Computed values

DFT (PBE) run on Ba₂ZrSnO₆ (P4/mmm), +2.4% biaxial strain in the (001) plane, other dimensions held finished: mean distance to the closest neighbouring atom = 2.292 Å, min. Sn–1NN distance = 2.072 Å, first-shell Sn bond distance (max.) = 2.157 Å
DFT-LDA run on MnFeBr₆ (R3), +1.2% biaxial strain in the (0001) plane finished: magnetization M = 0.12 μ_B/atom
DFT (PBE) run on SrPbSn₂O₆ (P4/mmm) (remark: without LO-TO splitting) finished: maximum zone-center phonon frequency (no LO-TO splitting) = 703 cm-1
DFT (PBE) run on SnSi₂O₆ (C222) (remark: doubtful: it includes the strain energy of another functional's geometry) finished: formation energy per atom = -2.29 eV atom⁻¹
DFT (PBE) run on VCoSi (F4̄3m) finished: directionally averaged hole effective mass (harmonic mean) = 0.680 m_e
r2SCAN meta-GGA run on TaNbCo6 (Fm-3m) finished: formation energy per atom = -0.04 eV atom⁻¹
DFT-LDA run on MoGeSi (I4mm), +4.5% uniaxial strain along [110] (remark: doubtful) finished: DOS near EF (about ±0.2 eV) = 0.141 states/eV per atom
PBE+D3(BJ) run on HfSn₃S₈ (C2/m), +1% biaxial strain in the (100) plane finished: volume per atom = 22.7 A^3/atom